Calculations on a Zn atom (neighbours O at 1.89, 1.90, 1.95 and 2.27 Å; nearest metal Zn at 2.97 Å; 2.9 Å from the defect) at interstitial H (charge +1; as a hydroxyl; nearest metals Ga at 2.4 Å, Zn at 2.5 Å, Zn at 2.6 Å, In at 2.9 Å and Zn at 2.9 Å) in InGaZnO₄ quenched into the amorphous state at 270 K ps⁻¹ with LAK ΔSCF on r²SCAN geometries (remark: not checked against measurements; a learned potential made the glass; includes a lasting rearrangement of the glass; without the cell's charged background, about 0.2 eV higher per unit of positive charge) yield a Zn 2p core-level shift (CLS) from the mean Zn binding energy in the pristine film of 0.20 eV.